C7H3F2As (No. 11), under 2 GPa
functional: HSE06+D3
remark: doubtful
hole mass (harmonic mean over directions): 2.156 m_e

Y3InS6 (Cmc21), -2.25% uniaxial strain along [100]
functional: DFT-PBEsol
remark: doubtful
hole mass (harmonic mean over directions): 0.578 m_e

Ag3Al2InSe6 (No. 24)
functional: DFT-r2SCAN
hole mass (harmonic mean over directions): 0.404 m_e
energy relative to the I-4 order: 0.689 meV/atom

MnNa2Se4Si (No. 81)
functional: DFT-PBEsol
remark: doubtful: it relaxed to a cell whose proportions differ from the given one's by over 8%
hole mass (harmonic mean over directions): 4.624 m_e
largest spin moment on one atom: 4.034 μB